{"compound": "AgZnAlF6", "space_group": "P-31c", "method": "r2SCAN meta-GGA", "volume [Å³ per atom]": 13.1}